Calculated properties

the gas-phase dissociative electron attachment e⁻ + AlH2 → AlH⁻ + H by r2SCAN-D4//ωB97X-D3(BJ) (remark: not checked against measurements) => thermochemical threshold at 0 K 1.89 eV